DFT results

Within PBEsol, the (11-20) surface of KNaTeBr$_{6}$ [#149] (7.3 Å film) is found to have a surface energy γ of 0.15 J/m^2.
InGaSe$_{3}$ [#9] was studied in MGGAC, where its average electron effective mass equals 0.22 mₑ.
CaNiO$_{3}$ [#140] was studied in r2SCAN, where its net magnetization equals 0.00 μB/atom.
The (001) surface of NaRuBi$_{2}$O$_{6}$ [#14] (4.0 Å film) was studied in r2SCAN (remark: not the ground state), where its surface energy γ equals 0.85 J/m^2.
The (100) surface of Fe4Pd5 [I4/mmm] (8.0 Å film) was studied in optB88-vdW (remark: doubtful: it includes the strain energy of another functional's geometry), where its surface energy γ equals 1.96 J/m^2.
YAgPb$_{2}$S$_{4}$ [#10] was studied in PBEsol, where its calculated energy band gap equals 0.83 eV.
The (100) surface of Ni$_{3}$Sb [#139] (7.3 Å film) was studied in LDA (remark: doubtful: it includes the strain energy of another functional's geometry), where its surface energy γ equals 2.16 J/m^2.
Within PBEsol, SrAg2GeS4 [Pmn21] is found to have a m$_{h}$* (harmonic average over directions) of 0.907 mₑ.